gas-phase reaction Hf(OH)3F + H2O → Hf(OH)4 + HF
functional: ωB97X-D3(BJ)
length of the reacting Hf–F bond in the first reactant: 1.93 angstrom
BO_Mayer(Hf–F) of the reacting bond in reactant 1: 0.93
Hirshfeld charge q_Hf in reactant 1: 0.92 e
length of the reacting H–O bond in the second reactant: 0.96 angstrom
MBO(H–O) for the reacting bond in the second reactant: 1.00

gas-phase insertion transition state [HfF4···SiF2]‡ leading to Hf(SiF3)F3, singlet path, step 2 of 2
functional: ωB97X-D3(BJ)
distance between the Hf and F atoms whose bond is broken in the reaction: 1.94 angstrom
Mayer bond index of the Hf-F bond that the reaction cleaves: 0.83
Hf-Si bond distance (bond that forms during the reaction): 3.50 angstrom
Mayer bond order of the new Hf–Si bond made by the reaction: 0.10
Si-F bond distance (bond that forms during the reaction): 2.51 angstrom
Mayer bond order of the new Si–F bond made by the reaction: 0.10